When alpha-PbF2 (-0.5% biaxial strain in the (010) plane) is calculated with DFT (PBEsol), the hole mass (harmonic mean over directions) is 1.673 m_e, the energy relative to the unstrained cell is 0.185 meV/atom and the mean in-plane stress, positive in tension is -0.400 GPa.
We ran DFT (PBE) on LiInBr2 (space group P4/mmm) and found that its hole mass (harmonic mean over directions) is 0.780 m_e.
When Y2InN3 (space group Immm, No. 71) is calculated with DFT (PBE) (remark: doubtful), the hole mass (harmonic mean over directions) is 0.635 m_e.
When KSnP (space group P63mc) is calculated with r2SCAN meta-GGA, the hole mass (harmonic mean over directions) is 0.453 m_e, the shear modulus (Hill average) is 21.14 GPa, the Young's modulus (Hill average) is 52.02 GPa, the elastic constant C11 is 70.51 GPa and the elastic constant C12 is 20.69 GPa.